Simulation summary

Crystal  Symmetry  System  Functional  Remark  Bulk modulus [GPa]
CuNaSe  P6$_3$/mmc  -  DFT (LDA)  -  50
RhFeCaP$_2$  F222  F222 order  PET-OMat-S (machine-learned potential)  -  70
ordered GeS$_{0.25}$Te$_{0.75}$  R3m  -  DFT-PBEsol  -  45
Bi$_2$ThLi$_2$  P$\bar{3}$m1  -  PET-OMat-S (machine-learned potential)  -  35
Co$_2$NbZr$_2$  Immm  -  PET-OMat-S (machine-learned potential)  -  151
Hg3SnSe2Te2  P4/mmm  -  PET-OMAD-S (machine-learned potential)  -  60
MnNbAs  P$\bar{6}$2m  -  SevenNet-0 (machine-learned potential)  not the ground state  190
PtPdB  Cm  -  DFT-PBEsol  -  222